L12 Ni3Ge (space group Pm-3m, cubic), nickel-site rhenium (ReNi), 1 out of 24
functional: r2SCAN+rVV10
ΔE_sub: 1.75 eV